{"formula": "porous organosilicate glass (SiCOH) with a CH3:Si ratio of 2:3 (Si27C18O45H54 model)", "case": "reaction Si-O + CH3OH → Si-OCH3 + H-O of one molecule with one Si-O bond, at one 1.62 Å bond picked as typical, with the attacked Si bonded to 3 O and 1 C, and the leaving O to 2 Si at an angle of 150° to the bond", "xc": "r²SCAN+rVV10", "remark": "this method missed its lab check on reaction energies; the glass is a bond-switching model", "ΔG_r (T = 25 °C, p_i = 1 bar for every gas) [eV]": 0.65, "ΔG_r (T = 400 °C, p_i = 1 bar for every gas) [eV]": 1.26, "ΔG_r (T = 900 °C, p_i = 1 bar for every gas) [eV]": 2.03}
{"formula": "β-Si3N4(0001) with 6.0 NH2 and 6.0 NH per nm²", "case": "band of the antisymmetric Si-N stretch of NH bonded to two Si (one mode per cell) at the reacting site after the step N-H* + MoF6 → N-MoF5* + HF, 1.5 nm² cell", "xc": "r²SCAN+rVV10", "remark": "not checked against measurements; other bonds also changed, which the equation doesn't show; the product may have lower forms; less sure, as it couples to atoms that were held", "infrared intensity per cell for polarization perpendicular to the surface [km/mol]": 3.9}